First-principles data

| compound | space group | theory | theoretical band gap [eV] |
|---|---|---|---|
| KB5O9H2 | P2_1/c | DFT-r2SCAN | 6.56 |
| NbTi8AlCa10Si10O50 | P-1 | DFT-HSE06 | 4.59 |
| SnPbLi4O6 | C2 | DFT-HSE06 | 3.67 |
| C15H8BrCl2FO | Pc | DFT-HSE06 | 3.30 |